DFT results

orthorhombic PtBi₂Te (space group Pnma) by r2SCAN+rVV10 => electric field gradient V_zz at Pt -8.90 ×10²¹ V/m², quadrupole asymmetry parameter for platinum 0.58
tetragonal Ba₂Pt₃AuSn₄ (space group P4̄m2) by r2SCAN meta-GGA => electric field gradient V_zz at Au 5.60 ×10²¹ V/m², quadrupole asymmetry parameter for gold 0.00
hexagonal Sc₃IrZn₃Ge₂ (space group P6̄2m) by r2SCAN meta-GGA => electric field gradient V_zz at Ir 3.76 ×10²¹ V/m², quadrupole asymmetry parameter for iridium 0.00
TiV2Ir (space group P42/mmc) by r2SCAN meta-GGA => electric field gradient V_zz at Ir -7.47 ×10²¹ V/m², quadrupole asymmetry parameter for iridium 0.03, magnitude of the Ir quadrupole coupling constant 147 MHz, highest zero-field quadrupole resonance frequency of the Ir nuclei 73.8 MHz
tetragonal Fe₅CoPt₂ (space group I4/mmm) by r2SCAN meta-GGA => electric field gradient V_zz at Pt -2.89 ×10²¹ V/m², quadrupole asymmetry parameter for platinum 0.08
monoclinic Ba₈SrPd₄ (space group C2/m) by r2SCAN meta-GGA => electric field gradient V_zz at Sr -0.64 ×10²¹ V/m², quadrupole asymmetry parameter for strontium 0.49, magnitude of the Sr quadrupole coupling constant 4.70 MHz, highest zero-field quadrupole resonance frequency of the Sr nuclei 0.769 MHz
monoclinic TiPtCu₂ (space group P2₁/m) by r2SCAN meta-GGA => electric field gradient V_zz at Pt 11.7 ×10²¹ V/m², quadrupole asymmetry parameter for platinum 0.24
orthorhombic HfZr₂Pt (space group Imm2) by r2SCAN meta-GGA => electric field gradient V_zz at Hf 13.2 ×10²¹ V/m², quadrupole asymmetry parameter for hafnium 0.60, magnitude of the Hf quadrupole coupling constant 1080 MHz, highest zero-field quadrupole resonance frequency of the Hf nuclei 223 MHz, electric field gradient V_zz at Pt 18.1 ×10²¹ V/m², quadrupole asymmetry parameter for platinum 0.28
tetragonal Zr₂NiPtCu₂In₂ (space group P4̄m2) by r2SCAN meta-GGA => electric field gradient V_zz at Pt -1.74 ×10²¹ V/m², quadrupole asymmetry parameter for platinum 0.00
orthorhombic Zr₃IrCu₂ (space group Cmmm) by r2SCAN meta-GGA => electric field gradient V_zz at Ir 11.5 ×10²¹ V/m², quadrupole asymmetry parameter for iridium 0.53, magnitude of the Ir quadrupole coupling constant 228 MHz, highest zero-field quadrupole resonance frequency of the Ir nuclei 119 MHz
orthorhombic VCoPt (space group Cmcm) by r2SCAN meta-GGA => electric field gradient V_zz at Pt 11.4 ×10²¹ V/m², quadrupole asymmetry parameter for platinum 0.17
monoclinic La₆Rh₃Au (space group P2₁/m) by r2SCAN meta-GGA => electric field gradient V_zz at Au -11.2 ×10²¹ V/m², quadrupole asymmetry parameter for gold 0.53, magnitude of the Au quadrupole coupling constant 149 MHz, highest zero-field quadrupole resonance frequency of the Au nuclei 77.7 MHz